crystal, symmetry, case, method, remark, result
hexagonal Al3 Ni1 Pd1 Pt1 Zr3, P-6, -, MS0, doubtful: the cell and its end members may not have kept one structure, ΔE_mix vs. P-62m Zr₃Pt₂NiAl₃ and P-62m Zr₃Pd₂NiAl₃ -1.450 meV/atom
tetragonal Cu1 Pt2 Ti1(1 1 0) surface, P4/mmm, film 6.8 angstroms in thickness, r²SCAN+SOC, -, density of states within about 0.2 eV of the Fermi energy 0.398 states/eV per atom
tetragonal Br5 Cl1 Rb2 Sn1, I4mm, -, DFT-PBEsol, -, electron band mass 0.32 mₑ
SrCu, R-3m, "(11-20) surface, 8.5 Å film", r²SCAN+SOC, -, work function Φ 2.79 eV
monoclinic Br1 Cl2 Cs1 Hg1, P2₁/m, -, DFT-PBEsol, -, formation energy per atom -1.20 eV atom⁻¹
Mg2Pt3Pd8, P-1, "(010) surface, 17.7 Å film", r²SCAN+SOC, -, density of states within about 0.2 eV of the Fermi energy 1.151 states/eV per atom
Al1 Ga2 Ta1, -, "thin film exposing the (100) face, approximately 11 Å in thickness, {110}-oriented in the parent tetragonal frame, indium in place of the outermost aluminum", DFT-HSE06, -, work function Φ 4.29 eV
orthorhombic Al1 Ga3 P1 Sb3, Pmm2, "neutral phosphorus vacancy (V_P), 32-atom simulation cell, with respect to the elemental phases", DFT-PBEsol, -, E_f 2.94 eV
orthorhombic Ag1 C2 N3, Pnma, "magnesium on the silver site (Mg_Ag), on 1 of 8 sublattice sites", optB88-vdW, doubtful, total magnetization of the cell 0.000 Bohr magnetons; largest on-site spin moment 0.000 Bohr magnetons
rhombohedral Ba3 O4 Zn1, R-3c, "neutral barium-on-zinc antisite defect (Ba_Zn), 32-atom simulation cell, with respect to the elemental phases", optB88-vdW, doubtful: it includes the strain energy of another functional's geometry, E_f 0.15 eV
hexagonal Ga3 Pu1, P6₃/mmc, "aluminum on the gallium site (Al_Ga), on 1 of 18 sublattice sites", DFT-PBEsol, not the ground state, unit-cell parameter a 6.132 Å; c-axis lattice parameter 4.554 Å; average distance from the impurity site to the 12 nearest atoms 2.955 Å; volume change per atom 0.065 %
rhombohedral Co3 Cr1 Mg2 S8, R-3m, "zinc on the cobalt site (Zn_Co), on 1 of 6 sublattice sites", HISS, not the ground state, calculated HOMO-LUMO energy gap ΔEHL 0.000 eV; total magnetization of the cell 5 Bohr magnetons; largest on-site spin moment 2.934 Bohr magnetons
RhCu3Ga3, P63/m, -, DFT-r2SCAN, -, unit-cell parameter a 7.153 Å; c-axis lattice parameter 4.139 Å; crystal density 9.103 g cm⁻³; average nearest-neighbor distance ⟨dNN⟩ 2.545 Å; shortest nearest-neighbor distance 2.527 Å
trigonal Rh3 Zn2 Zr1, P-3m1, "niobium on the zirconium site (Nb_Zr), on 1 of 6 sublattice sites", DFT (LDA), -, density of states within about 0.4 eV of the Fermi energy 0.367 states/eV per atom
orthorhombic Ag3 Co1 Ni4, Cmmm, -, EAM (force field), doubtful: the cell and its end members may not have kept one structure, ΔE_mix vs. Cmmm Ni₅Ag₃ and Cmmm Co₅Ag₃ -0.046 meV/atom
CaZnSi, P63/mmc, "(11-20) surface, 10.4 Å film", DFT (LDA), -, calculated electronic band gap 0.00 eV
tetragonal Nb1 Pt6 Sn1, P4/mmm, "neutral tin vacancy (V_Sn), supercell size: 32 atoms", DFT-r2SCAN, -, mean outward NN displacement Δr around the defect -0.037 Å; maximum host-atom displacement Δr_max 0.069 Å
monoclinic La1 Nb2 O6(1 1 0) surface, C2/m, film 3.7 angstroms in thickness, SevenNet-l3i5 (machine-learned potential), -, specific surface energy 0.61 J m-2
orthorhombic Ag3 Pt13, Amm2, -, HSEsol, -, density of states within about 0.4 eV of the Fermi energy 0.860 states/eV per atom
Ca2 Cu1 Fe1 O3 S1, -, "thin film exposing the (100) face, ≈8 Å thick, Fe → Al substitution at the outermost Fe sites", DFT-PBEsol, -, average nearest-neighbor distance ⟨dNN⟩ 2.054 Å; out-of-plane distance between the outermost atoms 6.229 Å; dNN between a substituted site and the rest of the film 1.748 Å
tetragonal Hf2 In1 Mo1, P4/mmm, -, DFT-PBEsol, -, formation energy per atom -0.24 eV atom⁻¹
tetragonal Ga10 Pd1 Sr2, I4/mmm, -, SG4, doubtful, density of states within about 0.4 eV of the Fermi energy 0.278 states/eV per atom
α-Li₂O, -, "rhenium on the lithium site (Re_Li), on 1 of 32 sublattice sites", DFT-PBEsol, -, energy of substitution 8.72 eV
hexagonal Hf6 Mn1 Zr2, P-62m, "neutral hafnium-on-zirconium antisite defect (Hf_Zr), supercell size: 27 atoms", DFT-r2SCAN, -, density of states within about 0.4 eV of the Fermi energy 1.072 states/eV per atom